Computed values

Ta6Nb3Mo (P21/m) | r²SCAN | shear modulus of elasticity: 57 GPa | modulus of elasticity in tension: 157 GPa
Na2GdCl5 (Pnma) | r²SCAN | mass per unit volume: 3.33 g cm⁻³ | energy relative to competing phases: 8 meV atom⁻¹ | cohesive energy of the solid: 3.93 eV per atom
copper indium telluride (I-42d), neutral Te vacancy defect (VTe), Te-rich chemical potentials | r2SCAN+rVV10 | defect formation energy: 2.24 eV
AlCrO3 (P21/m) | r2SCAN+U+rVV10 | mass per unit volume: 3.97 g cm⁻³ | energy relative to competing phases: 102 meV atom⁻¹
SrPd (Cmcm) | r²SCAN | mass per unit volume: 5.94 g cm⁻³ | energy relative to competing phases: -13 meV atom⁻¹ | cohesive energy of the solid: 3.55 eV per atom | DOS(EF): 0.24 per eV per atom
ordered Bi2Te0.5S2.5 (C2/m) | G0W0 with spin-orbit coupling | theoretical bandgap energy: 0.40 eV
pyrochlore Y2Ti2O7 (Fd-3m) | an optimally tuned hybrid (PBE-based) | tuned fraction of short-range exact exchange: 23.2 % | Wannier spread Ω of the orbital used for tuning: 1.18 Å²
Sr7MnSn8F48 (Fm-3m) | r2SCAN0 | mass per unit volume: 3.26 g cm⁻³ | energy relative to competing phases: 16 meV atom⁻¹
K2Cu2HfSe4 (C2/m) | r²SCAN | cell volume per atom: 23.2 Å³ per atom
Sr3CaHf4O12 (Pm) | PBE0 | DFT-PBE0 energy gap Eg: 6.66 eV
Sc3IrC4 (C2/m) | r²SCAN | net magnetic moment μ: 0.00 μB per atom
CuCrZrS4 (Imma) | r²SCAN | cell volume per atom: 18.9 Å³ per atom